DFT results

r²SCAN+rVV10 predicts that Co on Mo's site beside O on S's site in free-standing monolayer 2H-MoS2 (remark: such values missed their lab check) has a (+1/0) thermodynamic transition level above the valence band edge of 0.28 eV, a (+1/0) thermodynamic transition level below the conduction band edge of 1.49 eV, an absolute (+1/0) transition level (vacuum level = 0) of -5.88 eV, a (0/-1) thermodynamic transition level above the valence band edge of 1.31 eV, a (0/-1) thermodynamic transition level below the conduction band edge of 0.46 eV and an absolute (0/-1) transition level (vacuum level = 0) of -4.85 eV.
PBEsol predicts that an isolated Ta adatom on a 1T-HfS2 monolayer (remark: the same calculation in r2SCAN+rVV10 missed its lab check on barriers) has a lowest hopping diffusion barrier of 1.022 eV.
PBE0-D3(BJ)//ωB97X-D3(BJ) gives the reactant complex of the gas-phase ligand exchange Al(CH3CH(CH3)O)(CH3)2 + In(CH3)3 → Al(CH3)3 + In(CH3CH(CH3)O)(CH3)2 (singlet) (remark: not checked against measurements) a ΔH(298 K) relative to separated reactants of -55.4 kJ mol⁻¹.
HSE06 predicts that an O vacancy near the interface of HfSiO4 on Si(001) (2.9 Å into the amorphous HfSiO4 from interface 2, the lower (001) face of Si against HfSiO4, at a site bonded to 3 Hf) (remark: one site in one model; a metastable level; includes a wider rearrangement of the stack; the carrier is trapped on other atoms nearby; not converged with the cell's size; a lower structure may be missing; this method missed its lab check) has a thermodynamic transition level ε(+2/+1) relative to the Si valence band maximum of 1.10 eV, an E_CBM(Si) − ε(+2/+1) of 0.03 eV, a (+2/+1) charge transition level above the a-HfSiO4 VBM of 4.36 eV and a trap level (+2/+1) below E_C of a-HfSiO4 of 1.54 eV.
RPBE//rev-vdW-DF2 predicts that the reaction Ti(N(CH3)2)2Cl2* → Ti(N(CH3)2)Cl2* + N(CH3)2* on Si/Ti-terminated Ti5Si3(0001) (remark: the program warned about an electronic state; the barrier may be far too high, as the path may not begin at the reactant's lowest pose; it probably has a faster way to split) has a forward activation barrier from the adsorbed reactant of 0.63 eV and a transition-state energy referenced to the vapour-phase reactant of -0.56 eV.
HSE06 on r²SCAN geometries predicts that an O atom (bonded to 4 Zn; 3.69 Å from the defect) at an O vacancy holding two H (charge +2; as one H on metal and a hydroxyl; the missing O was bonded to 1 Ga and 3 Zn; nearest metals Ga at 1.8 Å, Zn at 1.9 Å, Zn at 2.5 Å, Ga at 3.2 Å and Zn at 3.2 Å) in amorphous Ga-Zn-O with Ga:Zn = 1:5 (remark: such values missed their lab check; a learned potential made the glass) has a ¹⁷O quadrupole coupling C_Q (eQV_zz/h) of 2.53 MHz.
r2SCAN gives the complex of an interstitial N atom and a substitutional P_Mo defect in Mo (molybdenum) in Im-3m (108-site supercell, 3.52 Å apart, sharing 2 host neighbours, N beside 6 Mo) a change in total relaxation volume on association of the two defects of 0.1 Å³, a largest displacement among the host lattice atoms of 0.37 Å, a Bader charge on N of -1.50 e, a closest N-Mo contact of 1.93 Å, a Bader charge on P of -1.00 e and a closest P-Mo contact of 2.66 Å.
r2SCAN predicts that an In atom (bonded to 5 O; 3.40 Å from the defect) at an O vacancy (charge +2; the missing O was bonded to 3 In; nearest metals In at 2.0 Å, In at 2.0 Å, In at 2.2 Å, In at 3.4 Å and In at 3.4 Å) in amorphous In-Zn-O with In:Zn = 2:1 (remark: such values missed their lab check, which had only other elements; a learned potential made the glass) has a C_Q(¹¹⁵In) of 148 MHz and an asymmetry parameter η of the electric field gradient tensor of 0.76.